DFT results

1. tetragonal Nb3Pd2 (I4/mmm), neutral Pd vacancy, Pd-rich case, periodic cell with 25 atoms: PBEsol formation energy E_f 3.00 eV
2. tetragonal ScFeCo2C (P4/mmm), neutral C vacancy, relative to the pure elements, supercell of 30 atoms: PET-OMat-S (machine-learned potential) formation energy E_f 1.28 eV
3. YZrP2 (R-3m), neutral Zr interstitial, 28-atom cell, from the pure elements: r2SCAN formation energy E_f 5.23 eV
4. trigonal PdPtSb2 (P-3m1), neutral Pd on the Sb site, relative to the pure elements, supercell of 36 atoms: PBEsol (remark: doubtful) formation energy E_f 0.99 eV
5. Sc6Ir5Pt (Cmmm), neutral Sc-on-Ir antisite (site 1 of 3), 36-atom cell, from the pure elements: HSE06 (remark: doubtful: it includes the strain energy of another functional's geometry) formation energy E_f 3.06 eV
6. monoclinic Pb4S3Te (Cm), neutral S vacancy (6-fold site), relative to the pure elements, supercell of 32 atoms: rVV10 formation energy E_f 2.52 eV
7. IrPdCuGa (F-43m), neutral Pd vacancy, 32-atom cell, from the pure elements: AM05 (remark: doubtful: it includes the strain energy of another functional's geometry) formation energy E_f 1.57 eV
8. monoclinic AgPbBr3 (Pm), neutral Br vacancy (site 1 of 3), relative to the pure elements, supercell of 35 atoms: LDA (remark: doubtful: it includes the strain energy of another functional's geometry) formation energy E_f 3.25 eV
9. triclinic NaCuZr2F11 (P-1), neutral F vacancy (site 3 of 6), relative to the pure elements, supercell of 30 atoms: r2SCAN formation energy E_f 4.06 eV
10. hexagonal BaCuSn (P-6m2), neutral Cu on the Sn site, relative to the pure elements, supercell of 24 atoms: BEEF-vdW (remark: doubtful: it includes the strain energy of another functional's geometry) formation energy E_f 1.05 eV
11. tetragonal HfSiS (P4/nmm), neutral S vacancy, relative to the pure elements, supercell of 24 atoms: PBEsol formation energy E_f 3.69 eV
12. tetragonal Ti3Cu (P4/mmm), neutral Cu on the Ti site (next to 4 Cu and 8 Ti), Cu-rich case, periodic cell with 32 atoms: BEEF-vdW (remark: doubtful: it includes the strain energy of another functional's geometry) formation energy E_f 0.34 eV
13. Hf6O (R-3), neutral O vacancy, 28-atom cell, O-rich: HSE06 (remark: doubtful: it includes the strain energy of another functional's geometry) formation energy E_f 5.95 eV
14. tetragonal Cu2HgSiSe4 (I-42m), neutral Si on the Cu site, relative to the pure elements, supercell of 32 atoms: N12 (remark: doubtful: it includes the strain energy of another functional's geometry) formation energy E_f 2.14 eV
15. tetragonal Ti3TaRu4 (P4/mmm), neutral Ta on the Ti site (8-fold site), relative to the pure elements, supercell of 32 atoms: PET-OMAD-S (machine-learned potential) formation energy E_f 0.80 eV
16. orthorhombic ZnGa2O4 (Imma), neutral Ga vacancy (4-fold site), relative to the pure elements, supercell of 28 atoms: r2SCAN formation energy E_f 8.88 eV
17. monoclinic Ni3Au2CuSn2 (Pm), neutral Cu on the Ni site (site 3 of 3), relative to the pure elements, supercell of 32 atoms: r2SCAN (remark: doubtful: it includes the strain energy of another functional's geometry) formation energy E_f 0.15 eV
18. orthorhombic TaNb3Mo4 (Pmmm), neutral Mo vacancy (next to 6 Nb and 2 Ta), relative to the pure elements, supercell of 32 atoms: PBEsol formation energy E_f 3.31 eV
19. tetragonal HfZrTi2N4 (P4/mmm), neutral N vacancy (next to 4 Hf and 2 Ti), relative to the pure elements, supercell of 32 atoms: HSE06 (remark: doubtful: it includes the strain energy of another functional's geometry) formation energy E_f 3.40 eV
20. Ba2Mg4Sn3Sb (P-4m2), neutral Sn interstitial, 40-atom cell, from the pure elements: optB88-vdW (remark: doubtful: it includes the strain energy of another functional's geometry) formation energy E_f 2.30 eV
21. ZrPt6Zn5 (C2/m), neutral Zn vacancy (site 3 of 3), 36-atom cell, from the pure elements: HSE06 (remark: doubtful: it includes the strain energy of another functional's geometry) formation energy E_f 1.78 eV
22. trigonal W3VS5Se3 (P3m1), neutral H interstitial defect, relative to the pure elements, supercell of 36 atoms: SevenNet-l3i5 (machine-learned potential) (remark: doubtful: it includes the strain energy of another functional's geometry) formation energy E_f 1.73 eV
23. monoclinic Na2ScCrSe4 (P2/m), neutral Na vacancy (site 1 of 2), relative to the pure elements, supercell of 32 atoms: MACE-MPA-0 (machine-learned potential) formation energy E_f 1.81 eV
24. tetragonal La8SiBi5 (I-4), neutral Bi vacancy (site 1 of 2), relative to the pure elements, supercell of 28 atoms: SevenNet-0 (machine-learned potential) formation energy E_f 2.54 eV
25. CuCrO4 (C2/c), neutral Cu vacancy, 36-atom cell, from the pure elements: r2SCAN (remark: doubtful: it includes the strain energy of another functional's geometry) formation energy E_f 3.12 eV
26. tetragonal MgIr2In (P4/mmm), neutral In vacancy, relative to the pure elements, supercell of 32 atoms: r²SCAN+SOC formation energy E_f 4.10 eV
27. orthorhombic Pd3Au13 (Amm2), neutral Au vacancy (site 3 of 7), Pd-rich case, periodic cell with 32 atoms: PBEsol formation energy E_f 0.94 eV
28. Gd3CuSnS7 (P63), neutral Gd vacancy, 24-atom cell, from the pure elements: HSE06 (remark: doubtful: it includes the strain energy of another functional's geometry) formation energy E_f 9.01 eV
29. In2S2Se, neutral Se vacancy in a sheet, 35-atom cell, from the pure elements: r2SCAN formation energy E_f 1.91 eV
30. tetragonal ZrPdIn2 (P4/mmm), neutral In on the Pd site, relative to the pure elements, supercell of 32 atoms: r2SCAN formation energy E_f 2.14 eV
31. triclinic TlSbSe2 (P1), neutral Se vacancy (site 3 of 4), relative to the pure elements, supercell of 32 atoms: PET-MAD-S 1.6 (machine-learned potential) formation energy E_f 1.52 eV
32. rhombohedral NiCu2Al2 (R3m), neutral Al on the Cu site (next to 3 Al, 6 Cu and 3 Ni), relative to the pure elements, supercell of 35 atoms: r2SCAN formation energy E_f -0.85 eV